Si2C (Imm2)
functional: DFT-PBE
density of states within about 0.4 eV of the Fermi energy: 0.136 states/eV per atom

B20 CoGe (P213), (001) surface, 4.6 Å film
functional: DFT-PBEsol
mean nearest-neighbour (NN) spacing: 2.321 angstrom
film thickness t from the outermost nuclear positions: 3.012 angstrom
min. internuclear distance: 2.290 angstrom

orthorhombic NiGe (Pnma), (010) surface, 5.2 Å film
functional: revPBE
density of states within about 0.4 eV of the Fermi energy: 0.574 states/eV per atom

Na₂Au (I4/mcm, #140), (100)-oriented surface, slab thickness = 11.1 Å
functional: PET-MAD-S 1.6 (machine-learned potential)
surface energy σ: 0.43 J m-2

Cd₅S₃Se₂ (I4̄m2, #119), (100)-oriented surface, slab thickness = 8.4 Å
functional: DFT-PBEsol
calculated energy gap: 1.45 eV

Sn₂SiGeS₈ (C2, #5)
functional: PET-OMat-S (machine-learned potential)
average volume per atom: 27.0 Å³/atom

A-type Sc₂O₃, (0001)-oriented surface, slab thickness = 16.7 Å
functional: DFT-PBEsol
electron affinity χ: 3.25 eV

cubic ReO₃ (Pm3̄m, #221), niobium replacing rhenium, 1 out of 8
functional: DFT-PBEsol
remark: doubtful
substitutional energy: -3.15 eV